DFT results

gaseous SeH(tBu), name: (tert-butyl)hydridoselenium by ωB97X-D3(BJ) -> Se–H interatomic distance (central atom to ligand) 1.467 angstrom, Se–C interatomic distance (central atom to ligand) 1.971 angstrom, angle between the Se–C and Se–H bonds 96 degrees
a-In-Zn-O (cation ratio In:Zn = 2:1), O vacancy (charge +1; the missing O was bonded to 3 In; nearest metals In at 1.9 Å, In at 2.1 Å, In at 2.2 Å, Zn at 3.5 Å and Zn at 3.6 Å) by LAK on r2SCAN geometries (remark: not checked against measurements; a learned potential made the glass; the structure isn't a minimum in HSE06; it may ionize in a larger cell; this form is never the stable one in HSE06) -> rms width of the whole ESR spectrum from In, Ga and H hyperfine coupling 219.9 mT, root-mean-square width of the entire electron spin resonance spectrum arising from indium, gallium and hydrogen hyperfine interactions (neglecting the nucleus that broadens it most) 53.4 mT, normalized participation ratio of the spin density (~170-atom cell) 0.073
alpha-Al2O3 in R-3c, Na on Al's site, in its lowest form at each charge by HSEsol (remark: the supercell may bias an open shell's anisotropy; not checked against measurements) -> lowest eigenvalue of the elastic dipole tensor in charge state 0 (positive for lattice expansion) 12.2 eV, second-largest principal component of the elastic dipole tensor for charge state 0 (positive if the defect expands the lattice) 16.4 eV, largest eigenvalue of the defect force-dipole tensor at charge 0 (positive when the defect expands the lattice) 17.1 eV
amorphous In-Zn oxide (In:Zn = 1:1), O atom (bonded to 3 In and 1 Zn; 3.01 Å from the defect) at an O vacancy (charge 0; the missing O was bonded to 3 In and 1 Zn; nearest metals Zn at 1.9 Å, In at 2.1 Å, In at 2.2 Å, In at 2.7 Å and Zn at 3.3 Å) by r2SCAN meta-GGA (remark: such values missed their lab check; a learned potential made the glass; the structure isn't a minimum in HSE06; it may ionize in a larger cell) -> ¹⁷O quadrupole coupling constant (C_Q) -2.30 MHz, η (EFG) 0.83
the reaction CH3CH(CH3)NCHCH3* → CH3CH(CH3)NCCH3* + H* on Al/Ni-terminated NiAl(110) by harmonic transition-state theory on optB88-vdW//rev-vdW-DF2 (remark: the same calculation in rev-vdW-DF2 missed its lab check on barriers) -> log10 of the rate constant of the forward reaction in s⁻¹ at 200 °C 5.5, log10 of the rate constant of the forward reaction in s⁻¹ at 300 °C 6.6, log10 of the rate constant of the forward reaction in s⁻¹ at 400 °C 7.3, log₁₀(k_−1/s⁻¹), reverse step, per site with θ = 1 for each reacting adsorbate, T = 300 °C 5.1, log10 of the probability of reaction per surface impingement from the gas at 300 °C -1.8
D022 Al3Nb in I4/mmm by r2SCAN meta-GGA -> unit-cell parameter a 3.834 angstrom, lattice parameter c 8.579 angstrom; vs lab value: a = 3.844, c = 8.605 Å (D022)
gas-phase reaction CH2CHOH → CH2CO + H2 by optB88-vdW//PBE0-D3(BJ) (remark: the same calculation in ωB97M-V missed its lab check on main-group barriers) -> enthalpy barrier at 298 K for one step 318.6 kJ mol⁻¹
Si substituting for Al at the coincidence interface of NiAl(110) with bcc Ta(110), area per solute 0.70 nm², surface cell ratio 2:3, relative rotation 0°, residual Ta strain 0.1% / 0.1% by GGA-PBEsol (remark: the same calculation in r2SCAN missed its lab check; an idealized interface, with no sites tried inside the Ta; the conductor would break within itself first) -> free-surface minus interface segregation energy per solute atom (Rice-Wang, negative = embrittling), with the solute on the Ta fracture surface 2.01 eV
orthorhombic HfRhGe in Pnma, No. 62, r2SCAN-relaxed structure, b < a < c by r2SCAN + SOC + Boltzmann transport with a constant mean free path (remark: the same calculation in r2SCAN missed its lab check) -> ordinary Hall coefficient for B ∥ a and ω$_{cτ}$ ≪ 1 at 295 K (R$_{H}$ < 0 for electrons) -0.908 ×10⁻¹⁰ m³/C, ordinary Hall effect (OHE) coefficient in a weak b-axis magnetic field at 295 K (negative for electrons) 2.18 ×10⁻¹⁰ m³/C, ordinary weak-field Hall coefficient at 295 K with the field along the c axis (negative for electron-like carriers) 1.18 ×10⁻¹⁰ m³/C, ordinary Hall effect (OHE) coefficient averaged over orientations at 295 K (weak field, negative for electrons) 0.818 ×10⁻¹⁰ m³/C
a Ga dangling bond (backed by two As and one O) near the interface of Al2O3 on cation-terminated In0.5Ga0.5As(001), 0.5 Å into the In0.5Ga0.5As from interface 2, the lower cation-terminated (001) face of In0.5Ga0.5As against Al2O3, total charge 0, reaction: Ga• + NH3 → Ga-NH2 + H by r2SCAN meta-GGA (remark: one path at one site in one model; the released atom ends up bonded, not free; not checked against measurements) -> initial-state energy relative to the isolated neutral dangling bond and gas-phase NH$_{3}$ -0.87 eV
vacant N site near the interface of Si$_{3}$N$_{4}$ on both polar faces of GaN, 3.9 Å into the GaN from interface 1, the Ga face, (0001), of GaN against Si3N4, at a site bonded to 4 Ga, Fermi level at the VBM of GaN, against N2 molecules by HSE06 hybrid DFT (remark: one site in one model; not checked against measurements) -> formation energy of the +3 charge state 0.10 eV, formation energy of the +2 charge state 0.62 eV, formation energy of the +1 charge state 1.03 eV, formation energy of the 0 charge state 3.86 eV, formation energy of the -1 charge state 6.96 eV
RuO$_{4}$ on the 0.5 ML threefold-O (2×1) precovered W(110) surface, intact molecule, surface coverage 0.88 nm^-2 by r2SCAN+rVV10 (remark: not checked against measurements; at best metastable, as a reacted form is lower in r2SCAN+rVV10) -> binding energy to the surface (negative if bound) -4.05 eV